According to r2SCAN+SOC, La3Pt2Si4 [C2/m] has an atomic volume of 22 Å^3/atom.
According to hybrid DFT (HSE06), CuNi2Ru(11-20) surface [P-6m2] (5.1 Å thin film) (remark: doubtful: it includes the strain energy of another functional's geometry) has a surface energy σ of 1.5 J/m2.
According to HSEsol, RbSbSr(100) surface [P4/nmm] (5.6 Å thin film) has an ionization potential (IP) of 2.7 eV.
At the optB88-vdW level, the (100) surface of marcasite FeS2 [Pnnm] (6.6 Å film) (remark: doubtful: it includes the strain energy of another functional's geometry) shows a surface energy σ of 2.1 J/m2.